Calculated properties

r²SCAN run on MoMnPt6 [P4/mmm] finished: unscreened Drude plasma frequency ħω_p = 3.74 eV, unscreened plasma energy (minimum over polarisation directions) = 2.79 eV, localized surface plasmon resonance quality factor −ε1/ε2 at 633 nm = 0.05, solar absorptance αs (opaque) = 34 %, visible light transmittance of a 10 nm film = 11 %, spectral extent of optical hyperbolicity = 0.00 eV
r²SCAN run on LaPd3Ga [Imma] finished: reflectance at a wavelength of 450 nm = 50 %, reflectance at a wavelength of 550 nm = 53 %, reflectance at a wavelength of 633 nm = 56 %, reflectance at a wavelength of 650 nm = 56 %
r²SCAN run on CsLaO2 [R-3m] finished: NN La–O separation = 2.47 Å, NN Cs–O separation = 3.15 Å
r²SCAN run on Ni7InSb2 [I4/mmm] finished: Ni 3d electron count per atom (filled states) = 8.9, EF-referenced center of mass of the occupied Ni 3d partial DOS = -1.69 eV, In 5s electron count per atom (filled states) = 1.3, EF-referenced center of mass of the occupied In 5s partial DOS = -6.85 eV, In 5p electron count per atom (filled states) = 2.5, EF-referenced center of mass of the occupied In 5p partial DOS = -3.88 eV